Calculated properties

* B2 CoGa (Pm-3m): r2SCAN magnetization M 0.00 μB per atom
* As1 Nb8 Se1 (Amm2): r2SCAN magnetization M 0.00 μB per atom
* intermetallic Au2InGa2Sn (Fmm2): r2SCAN+rVV10 magnetization M 0.00 μB per atom
* C2 Cd1 Na2 O6 (R-3): r2SCAN magnetization M 0.00 μB per atom
* LaIrSb (Pnma): r2SCAN+rVV10 magnetization M 0.00 μB per atom
* indium tantalum nitride (InTaN2) (P-6m2): r2SCAN magnetization M 0.06 μB per atom
* Cs20K6Si6O25 (R3): r2SCAN magnetization M 0.00 μB per atom
* strontium titanium oxide (SrTiO3) (Cmcm): r2SCAN+rVV10 magnetization M 0.00 μB per atom
* B2 MgPd: PBE magnetization M 0.00 μB per atom
* Al1 As1 O4 (I41md): r2SCAN magnetization M 0.00 μB per atom
* thorium manganese germanide (ThMnGe) (P4/nmm): r2SCAN magnetization M 0.00 μB per atom
* molybdenum technetium phosphide (Mo4TcP5) (Amm2): r2SCAN magnetization M 0.00 μB per atom
* O6 Pb2 Sb1 Sc1 (Fm-3m): r2SCAN+rVV10 magnetization M 0.00 μB per atom
* intermetallic ZrBe4Al8 (I4/mmm): r2SCAN magnetization M 0.00 μB per atom
* Cs3MgBrCl4 (I4/mcm): r2SCAN+rVV10 magnetization M 0.00 μB per atom
* H4 Mg1 O4 P3 Rb3 (P-1): r2SCAN magnetization M 0.00 μB per atom
* CaPdSi3 (I4mm): r2SCAN magnetization M 0.00 μB per atom
* intermetallic ThUPt4 (P4/nmm): r2SCAN magnetization M 0.00 μB per atom
* lanthanum iridium germanide (LaIrGe) (P4/nmm): r2SCAN+rVV10 magnetization M 0.00 μB per atom
* Li4Sc5Po6Te4 (C2/m): r2SCAN+rVV10 magnetization M 0.00 μB per atom
* lead hafnium oxide (PbHfO4) (Pc): r2SCAN+rVV10 magnetization M 0.00 μB per atom
* Ac1 Br1 S1 (F-43m): r2SCAN+rVV10 magnetization M 0.00 μB per atom
* intermetallic NiCuAl4 (P4/mmm): r2SCAN magnetization M 0.00 μB per atom
* ZnMo6S8 (P1): r2SCAN magnetization M 0.00 μB per atom
* rubidium potassium niobium nitride (Rb3KNb4N8) (P212121): r2SCAN magnetization M 0.00 μB per atom
* titanium tantalum sulfide (TiTaS4) (Cm): r2SCAN+rVV10 (remark: the magnetic order is undecided) magnetization M 0.17 μB per atom
* lithium gadolinium copper phosphide (LiGdCu2P2) (P-3m1): r2SCAN (remark: the magnetic order is undecided) magnetization M 1.17 μB per atom
* ThBi2 (P4/nmm): r2SCAN+rVV10 magnetization M 0.00 μB per atom
* intermetallic Er2Ru2Pb (Cmmm): PBEsol (remark: 4f moments left out) magnetization M 0.00 μB per atom
* Au1 Po1 (C2/m): r2SCAN+rVV10 magnetization M 0.00 μB per atom
* intermetallic BaPd3 (Pm-3m): PBE magnetization M 0.00 μB per atom
* nickel boride (Ni7B2) (C2/c): r2SCAN (remark: the magnetic order is undecided) magnetization M 0.07 μB per atom